Computed values

OH-terminated amorphous SiO$_{2}$ (4.1 OH nm⁻²), reaction O-[C3H9Si]* + Ru(EtCp)2 → O-Ru(EtCp)* + [C3H9Si]EtCp (Ru(EtCp)2 = bis(ethylcyclopentadienyl)ruthenium) at a full inhibitor layer of hexamethyldisilazane (bound by SiMe3(NHSiMe3) + H* → SiC3H9* + SiC3H11N; 2.8 per nm²), less one molecule per cell,, 1.45 nm² supercell by ωB97M-V//r²SCAN+rVV10 (remark: not checked against measurements; one patch of a glass that a learned potential made; the slab has a lower form) -> adsorbed-product state energy with respect to the isolated reactants 2.69 eV
bare W(110) slab, benzenethiol adsorbed, 1.13 nm² supercell by r²SCAN+rVV10 -> energy change on adsorption of the intact molecule (negative if bound) -3.91 eV
a-Sc$_{80}$Al$_{20}$, quenched from the melt by r²SCAN on PBEsol geometries (remark: a learned potential made the glass) -> DOS(E$_{F}$) 1.2 states/(eV atom)
bixbyite In2O3 (Ia-3), Al on In's site next to C on O's site, charge +2, C1 symmetry, atom: the defect's C, with 2 O and 1 Al as neighbours by DFT-r2SCAN (remark: the structure may be metastable in r2SCAN) -> on-site force constant along the stiffest axis (all other atoms fixed) 60.0 eV/Å², on-site force constant along the intermediate principal axis (all other atoms fixed) 57.5 eV/Å², lowest eigenvalue of the single-atom Hessian (all other atoms frozen) 8.52 eV/Å²
the gas-phase ion-pair formation e⁻ + HfF3(NH2) → HfF2(NH2)⁺ + F⁻ + e⁻ by PBE0-D3(BJ)//ωB97X-D3(BJ) (remark: not checked against measurements) -> minimum energy thermochemically required for the reaction at 0 K 10.71 eV
the fourth transition state in the aqueous cleavage of the Si-N bond of Si(NH2)3-NHSi(CH3)3 (a cluster model of SiCN) by HF with H3O⁺, 3 further explicit waters, etchant at 1 mol/L, its parts already together, associative path; at this point: H transfer by B3LYP-D4/C-PCM -> Si–N(leaving group) distance 1.859 angstrom, imaginary frequency (absolute value) 905 cm-1
CH$_{3}$NC(CH$_{3}$)NCH$_{2}$* → CH$_{3}$NC(CH$_{3}$)NCH* + H* on Al/Ni-terminated NiAl(110) by RPBE//rev-vdW-DF2 (remark: not checked against measurements) -> reaction energy E$_{rxn}$, non-interacting separate adsorbates 0.34 eV
Cu$_{2}$O(100) with bridging OH at an areal density of 5.6/nm², standing in for copper's native oxide, reaction O-H* + CoCp(CO)2 → O-Co(CO)2* + CpH (CoCp(CO)2 = dicarbonyl(cyclopentadienyl)cobalt), 1.43 nm² supercell by r²SCAN+rVV10 (remark: its electronic state is in doubt) -> d$_{TS}$(H–C) of the bond formed in the reaction 1.35 angstrom, d$_{TS}$(Co–O) of the bond formed in the reaction 1.90 angstrom, d$_{TS}$(O–H) of the bond cleaved in the reaction 1.26 angstrom, lower limit of the transition-state imaginary frequency 1175 cm-1
isolated system of one neutral yttrium atom and one neutral silver atom, lowest electronic state obtained, classical binary collision, repulsive part of the potential only, energy in the centre-of-mass frame by scalar-relativistic MP2 (remark: not checked against measurements; less sure, as one determinant describes the pair poorly) -> MTCS at 100 eV 4.78 Å², MTCS at 300 eV 3.09 Å², MTCS at 1000 eV 1.78 Å², MTCS at 3000 eV 0.942 Å²
a shorted capacitor of tetragonal (P4mm) PbZr0.5Ti0.5O3 (001) between SrO-ended SrRuO3(001) electrodes, 17 cation planes thick, ending in (Zr,Ti)O2, ordered alloy, cubic perovskite SrRuO3 strained to fit the film, abrupt single-domain model by spin-polarized r²SCAN+rVV10 on geometries relaxed without spin (remark: the same calculation in r2SCAN+rVV10 missed its lab check; sensitive to spin; a band edge is near the Fermi level in r2SCAN+rVV10, so carriers may spill into the film; includes any change in the interface's bonding) -> electron barrier with polarization pointing away from the electrode minus that with it pointing toward the electrode 2.40 eV
Ga-Zn-O in the amorphous phase (Ga:Zn at. ratio 1:5), Zn atom (neighbours O at 1.94, 1.96, 2.00 and 2.09 Å; nearest metal Ga at 2.86 Å; 4.67 Å from the defect) at an O vacancy holding one H (charge 0; as H on metal; the missing O was bonded to 1 Ga and 3 Zn; nearest metals Ga at 1.7 Å, Zn at 2.1 Å, Zn at 2.1 Å, Zn at 2.5 Å and Ga at 3.2 Å) by LAK on r²SCAN geometries (remark: a learned potential made the glass; this form is never the stable one in HSE06) -> N$_{s}$↑ − N$_{s}$↓ in the atom's PAW sphere 0.001 electrons, on-site p spin magnetisation within the PAW radius 0.001 electrons, d contribution to the atomic spin moment inside the PAW sphere 0.001 electrons
cleavage of hydrogen from surface-bound CH$_{2}$NH, with CHNH and H both staying adsorbed, on tetragonal MoSi$_{2}$(112) terminated by silicon by RPBE//rev-vdW-DF2 -> activation energy from the adsorbed reactant 1.10 eV, E$_{a}$,app (from the gas-phase reactant) -0.02 eV
low-density non-crystalline InGaZnO$_{4}$ (mass density 4.75 g/cm³), 96 O atoms, defect-free quenched configuration #8 by DFT-r2SCAN (remark: such values missed their lab check; a learned potential made the glass) -> mean absolute C_Q(¹⁷O) (all sites) 4.45 MHz, average magnitude of C_Q(¹⁷O) for the 74 O atoms bonded to 3 metals 4.91 MHz, average magnitude of C_Q(¹⁷O) for the 22 O atoms bonded to 4 metals 2.91 MHz
TiCl$_{4}$ on unterminated 4H-SiC(11$\bar{2}$0), adsorbed as the whole molecule, 0.93 per square nanometre by r²SCAN+rVV10 in VASP (remark: this method missed its lab check) -> E$_{ads}$ (negative for stable adsorption) -3.06 eV
the aqueous equilibrium [SbF3(OH)3]⁻ + HF ⇌ [SbF4(OH)2]⁻ + H2O by ωB97M-V/C-PCM//B3LYP-D4 with no outer waters (remark: not checked against measurements, and ωB97M-V/SMD's mean absolute error on binding constants is 8.1 log units) -> log10 equilibrium constant (25 °C) 5.8
Mo grain boundary (bcc, Σ17, symmetric tilt, plane (334), axis [1$\bar{1}$0]) by RPBE (remark: not checked against measurements) -> work of separation (W$_{sep}$) 3.90 J/m²
S on the Al site at the coincidence interface between Al$_{3}$Sc(111) and Ti-terminated TiN(111), Γ = 1/0.87 atoms/nm², 1:4 interface supercell, twisted by 0°, TiN lattice strained -3.4% and -3.4% by DFT-r2SCAN (remark: not checked against measurements; an idealized interface, with no sites tried inside the TiN; the conductor would break within itself first) -> E$_{FS}$^seg, bulk Al$_{3}$Sc substitutional site to Al$_{3}$Sc fracture surface (negative if bound) -1.89 eV
Zr$_{2}$Al intermetallic (I4/mcm), (110)-oriented single crystal, current in the (110) plane at 90° to [001], completely diffuse boundary scattering at the surfaces by r²SCAN + a Boltzmann size-effect model (remark: not checked against measurements; its bulk resistivity comes from a calculation that missed its lab check) -> film resistivity ρ at t = 5 nm, T = 295 K 66.3 micro-ohm cm, film resistivity ρ at t = 10 nm, T = 295 K 59.0 micro-ohm cm, film resistivity ρ at t = 20 nm, T = 295 K 55.5 micro-ohm cm
ordered Ge$_{0.25}$Si$_{0.75}$ (P$\bar{4}$m2), titanium at an interstitial site, alloy with ordered site occupancies, growth conditions best suited to forming the defect, μ_Ti − μ_Ti(elemental) = -1.66 eV by r²SCAN with HSE06 band edges (remark: not converged with the cell's size; a lower state may be missing; not checked against measurements) -> defect formation energy of the 0 charge state for E$_{F}$ at the valence band edge 3.15 eV
monoclinic (P21/c) Hf0.5Zr0.5O2 with In on 12.5% of the cation sites and Ta on 12.5% of the cation sites, stress-free, one quasi-random Hf12Zr12In4Ta4O64 cell by HSE06 on r²SCAN+rVV10 geometries (remark: not checked against measurements) -> theoretical energy gap (counting any defect levels) 5.0 eV
gas-phase dissociation GeMe3(NSi2H6) → GeMe2(NSi2H6) + CH3 by B2GP-PLYP-D3(BJ)//ωB97X-D3(BJ) (remark: not checked against measurements) -> BDE at 0 K 3.38 eV
gaseous CF2, name: difluorocarbene by ωB97M-V//ωB97X-D3(BJ) (remark: not checked against measurements) -> anion VDE 0.75 eV
HfSiO$_{4}$ (I4$_{1}$/amd), silicon-site vacancy, charge 0, spin 1, about C1 symmetry, nucleus: O with 1 Si at 1.63 Å and 2 Hf at 2.15 to 2.23 Å, 3.28 Å from the atom with the most spin by DD-PBE0 on HSE06 geometries (remark: a lower, rearranged state exists; the state is in doubt; the sign means little, as η is near 1) -> ¹⁷O C$_{Q}$ -2.62 MHz
β-Si$_{3}$N$_{4}$(0001) (6.0 NH$_{2}$/nm², 6.0 NH/nm²), surface N atom (bonded to 2 H and Si, and to Ga of the adsorbate; donating an H bond to N; level with the adsorbate-free surface's top heavy atom) beside the adsorbed product of the step N-H* + GaEt3 → N-GaEt2* + C2H6, surface concentration Γ = 0.67 nm⁻² by PBEsol ΔSCF on r²SCAN+rVV10 geometries (remark: its lab check passed, but had no case like this; the product may have lower forms) -> N 1s core-level binding energy (CLBE, from the surface's pre-adsorption vacuum level, aligned to one measured peak) 402.75 eV, E$_{B}$(N 1s) − E$_{B}$(substrate N 1s) 2.20 eV